{"compound": "hexagonal LuTa7O19", "space_group": "#188", "method": "r2SCAN", "phonon frequency ω of the mode with the highest Raman intensity [cm-1]": 88, "strongest Raman peak area as % of total spectral area": 25, "scattering efficiency per unit path length and solid angle of the strongest Raman peak [×10⁻⁹ per cm per sr]": 290, "differential Raman cross section per unit volume summed over all lines [×10⁻⁹ per cm per sr]": 1200, "average high-frequency dielectric constant ε∞": 5.06}